Simulation summary

transition-state theory on r2SCAN+rVV10 gives an isolated platinum adatom on the (110) surface of copper subjected to 1.5% tensile biaxial strain (remark: not checked against measurements) an adatom hop rate per path along the second-easiest diffusion direction at 25 °C of 4.1e-23 s⁻¹, an adatom hop rate per path along the second-easiest diffusion direction at 100 °C of 3.8e-16 s⁻¹, an adatom hop rate per path along the second-easiest diffusion direction at 250 °C of 3.3e-08 s⁻¹ and an adatom hop rate per path along the second-easiest diffusion direction at 400 °C of 0.00083 s⁻¹.